DFT results

With GLLB-SC, we obtain for Rb4Si2GeCS2 (space group Cm, monoclinic) (+1.6% uniaxial strain along [100]) a CBM effective mass of 0.83 m_e.
Calculations on ordered In0.5Al0.5N (space group R3m, rhombohedral) (on the lattice of InGaN2) with GGA-PBE yield a CBM effective mass of 0.09 m_e.
Calculations on Al2LuLaO6 (space group I-42m, tetragonal) (+1% biaxial strain in the (001) plane) with GGA-PBE yield a CBM effective mass of 0.77 m_e.
Calculations on Zn3LuPAs2 (space group P-6m2, hexagonal) (-1% uniaxial strain along [0001]) with LDA yield a CBM effective mass of 0.10 m_e.
Calculations on AlGa4BN6 (space group Cm, monoclinic) with GGA-PBEsol yield a CBM effective mass of 0.26 m_e.
With r²SCAN, we obtain for Ga2B2N3P (space group Pmm2, orthorhombic) (at 2 GPa) a CBM effective mass of 0.40 m_e.
Calculations on MgZn3O4 (space group P3m1) with LDA yield a CBM effective mass of 0.20 m_e.
Calculations on polar orthorhombic hafnium(IV) oxide (space group Pca21, orthorhombic) with WC yield a CBM effective mass of 1.91 m_e.
With GGA-PBE, we obtain for AlCsSe2 (space group Fd-3m, cubic) a CBM effective mass of 0.17 m_e.
Calculations on rhombohedral RbGeI3 (space group R3m) (+3% biaxial strain in the (10-10) plane) with GGA-PBEsol (remark: doubtful: the k-mesh, or the interpolation on it, may be too coarse) yield a CBM effective mass of 0.14 m_e.
With GGA-PBEsol, we obtain for ordered CdS0.875Se0.125 (space group P3m1, trigonal) a CBM effective mass of 0.10 m_e.
With vdW-DF-cx, we obtain for W2ZnCdO8 (space group P2, monoclinic) a CBM effective mass of 1.88 m_e.